formula & space group & system & method & result \\
\hline
orthorhombic germanium monosulfide & Pnma & 2D sheet, 4 monolayers & rev-vdW-DF2 & cleavage energy E_cl 0.5 J m-2 \\
HfZr3S2Se4Te2 & - & 2D sheet & r2SCAN meta-GGA & mean nearest-neighbour distance 2.648 angstrom; thickness t measured between outermost atomic centres 3.377 angstrom; unit cell dimension a 7.650 angstrom; lattice parameter b 13.24 angstrom; average distance between Hf and its 6 nearest neighbours 2.689 angstrom; average distance between Zr and its 6 nearest neighbours 2.722 angstrom \\
TiSn2S3Se3 & P3m1 & point defect Bi_Sn (site 2 of 2), substituted fraction x = 1/8 & PBE+D3(BJ) & energy of substitution 1.2 eV \\
Ge5SiN8 & I-4 & - & MACE-MPA-0 (machine-learned potential) & VRH shear modulus G 95.35 GPa; E_VRH 244.6 GPa; stiffness matrix element C11 268.6 GPa; stiffness matrix element C12 149.9 GPa; stiffness matrix element C13 145.7 GPa; stiffness matrix element C33 267.3 GPa \\